First-principles data

[HSE06 on r2SCAN geometries] amorphous phase of In-Ga-Zn-O with 5:1:6 cation stoichiometry, O atom (bonded to 1 In and 3 Zn at 1.92 to 2.17 Å), defect-free, quenched sample 3 (remark: such values missed their lab check; a learned potential made the glass; the sign means little, as η is near 1): quadrupole coupling C_Q of ¹⁷O = -2.73 MHz
[r²SCAN] amorphous phase of In-Ga-Zn-O with 3:1:1 cation stoichiometry, O atom (bonded to 2 In, 1 Ga and 1 Zn; to 2 In and 1 Ga without the defect; 3.25 Å from the defect) at interstitial H (charge -1; as a hydroxyl; nearest metals In at 2.7 Å, In at 2.7 Å, In at 2.9 Å, In at 3.0 Å and Ga at 3.0 Å) (remark: such values missed their lab check; a learned potential made the glass; metals trap two of the electrons, and in HSE06 such forms are almost never as stable as charge +1): quadrupole coupling C_Q of ¹⁷O = 3.63 MHz, field-gradient asymmetry η = 0.73